Calculated properties

Compound  System  Theory  Remark  Chemical shift ΔEb of the fluorine 1s binding energy relative to fluorine bonded to tungsten in WF₆ vapour [eV]  Initial-state component of the F 1s binding energy shift with respect to F bound to W in gaseous WF₆ [eV]  F 1s BE shift due to final-state effects, referenced to F bound to W in WF₆ vapor [eV]
hydroxylated α-Al2O3(0001), with 15.3 bridging OH per nm²  F atom (in F5W; bonded to W; accepting an H bond from O; one of 4 alike) of the adsorbed product of the step O-H* + WF6 → O-WF5* + HF, coverage 0.73 per nm²  r2SCAN ΔSCF on r2SCAN+rVV10 geometries  not checked against measurements; the product may have lower forms  -3.45  -2.49  -0.96